Calculated properties

r2SCAN meta-GGA gives AsSAt (space group P21/m) an atomic volume of 32.7 A^3/atom.
r2SCAN+D3(BJ) predicts that sudovikovite (PtSe2) (uniaxial [11-20] strain of +1.5%) (remark: without LO-TO splitting) has an ω_max(Γ) of 227 1/cm.